Computed values

- (001)-oriented monoclinic HfO2 on amorphous SiO2, Hf atom (bonded to 8 O at 2.02 to 2.52 Å; 2.3 Å from the defect's centre; 1.1 Å into the monoclinic HfO2 from the interface) at an O vacancy (charge +2; 1.8 Å into the monoclinic HfO2 from the interface) in a stack: HSE06 ΔSCF (remark: atoms' shifts narrowly missed their lab check; one small model of the interface; atoms move off their sites; the frozen core made Hf's shifts 21% too large in test molecules) core-level Hf 4f binding-energy shift (relative to the mean line inside the monoclinic HfO2 without the defect) 1.59 eV
- monoclinic hafnium dioxide (P21/c), F_i-S_O pair, charge -1, on the O site with 3 Hf at 2.04 to 2.14 Å, atom: Hf with 6 O at 2.04 to 2.38 Å, 1 F at 2.14 Å and 1 S at 2.41 Å, 2.1 Å from the defect: HSE06 ΔSCF on r²SCAN geometries (remark: such values missed their lab check, which had only other elements; the frozen core may make Hf's shifts 10 to 20% too large) core-level Hf 4f binding-energy shift (relative to the perfect crystal) -0.53 eV
- hafnium zirconate (Pc), point defect N_i, polar orthorhombic phase, Hf and Zr in alternate (001) planes, charge -3, on the O site with 2 Zr at 2.04 to 2.16 Å and 1 Hf at 2.13 Å, atom: Hf with 6 O at 2.04 to 2.37 Å and 1 N at 2.07 Å, 2.1 Å from the defect: PBEsol ΔSCF on r²SCAN geometries (remark: such values missed their lab check, which had only other elements; metastable, as the same atoms form a lower defect; the frozen core may make Hf's shifts 10 to 20% too large) core-level Hf 4f binding-energy shift (relative to the perfect crystal) -0.65 eV
- TiN(001)/a-HfO2/TiN(001) MIM structure with 5.2 added oxygen atoms per nm², Hf atom (bonded to 6 O at 1.96 to 2.20 Å and 1 N at 2.57 Å; 2.1 Å from the defect's centre; 2.5 Å into the amorphous HfO2 from the electrode's outer plane) at an O vacancy (2.1 Å into the amorphous HfO2 from the electrode's outer plane) in a stack: LAK ΔSCF on r²SCAN geometries (remark: atoms' shifts narrowly missed their lab check; one small model of the interface; the stack has a lower, rebuilt form; includes a wider rearrangement of the stack; atoms move off their sites; the shift's zero is unsure by a few tenths of an eV; the frozen core made Hf's shifts 21% too large in test molecules) core-level Hf 4f binding-energy shift (relative to the mean line 3 to 5.5 Å from the metal in the amorphous HfO2 without the defect) -0.08 eV